Al<sub>2</sub>WTa<sub>5</sub>C<sub>4</sub> (space group P-3m1), V<sub>W</sub><sup>0</sup> center, supercell size: 48 atoms, reference: pure elements
functional: r2SCAN+SOC
remark: doubtful: it includes the strain energy of another functional's geometry
E<sub>f</sub>: 0.6 eV

In4Al2N3P3 (space group Cm), neutral In vacancy (next to 1 N and 3 P), 36-atom cell, from the pure elements
functional: DFT-PBEsol
E<sub>f</sub>: 1.9 eV